Computed values

## InNi5Sc12 (#71)
the RPA on formation and cohesion (on r2SCAN's orbitals) results
remark: from fcc In
formation energy in the random phase approximation: -0.36 eV per atom

## NbMoO2 (Pm)
r2SCAN meta-GGA results
E_f: -1.9 eV per atom